compound & case & functional & remark & result \\
\hline
polar orthorhombic (Pca21) ZrO2 & clamped to the polar phase's (101) plane at -2% biaxial strain, in its own lowest orientation & r2SCAN+rVV10 & - & effective coordination number of Zr 6.8; mean bond length of Zr 2.133 Å; effective coordination number of O 3.4; mean bond length of O 2.131 Å \\
perovskite BaZrO3 with 1 Zr replaced by Nb and 1 O by N in a supercell of 8 formula units & lowest arrangement found, stress-free, space group P4 & r2SCAN+rVV10 & not checked against measurements & effective coordination number of Zr 6; largest displacement of Zr from its ideal site 0.06 Å; mean bond length of Nb 2.011 Å; shortest bond of Nb 1.846 Å; effective coordination number of Nb 5.3; largest displacement of Nb from its ideal site 0.17 Å \\